Formula, Symmetry, Case, Functional, Remark, Result, measured
Ni2MnIn, Fm-3m, "(110) surface, 6.3 Å film", RPBE, -, density of states within about 0.2 eV of the Fermi level 0.651 states/eV per atom; spin polarisation near the Fermi level -23.71 %; largest spin moment on one atom 3.972 μB, -
Si₂CGe, "P3m1, No. 156", "(112̄0) surface, film thickness 3.5 Å", DFT (PBEsol), -, theoretical smallest direct gap 0.262 eV, -
hexagonal CdS, -, "(101̄0) surface, film thickness 10.7 Å", revPBE+D3(BJ), -, ionization potential 5.8 eV, CdS (P63mc): ionisation energy 7.21 eV
Ga₂AlAs₃, "Imm2, No. 44", "(100) surface, film thickness 10.0 Å", DFT (PBE), -, theoretical band gap 0.8 eV, -
Ge₄SSeTe₂, "Pm, No. 6", -, HSE06@PBE, -, theoretical widest gap near the Fermi level 1.045 eV; theoretical gap between filled and empty levels 1.045 eV, -
columbite TiO₂, -, "(100) surface, film thickness 9.1 Å", r2SCAN meta-GGA, -, ionization potential 8.2 eV, TiO2 (phase not stated): ionisation energy 7.3 eV
epsilon-FeSi-type NiSi, -, "(001) surface, film thickness 9.0 Å", DFT (PBEsol), -, density of states within about 0.2 eV of the Fermi level 0.336 states/eV per atom, -
PdNiGe₂, "Pmn2₁, No. 31", -, DFT (PBEsol), without LO-TO splitting, highest zone-center phonon 275 cm-1, -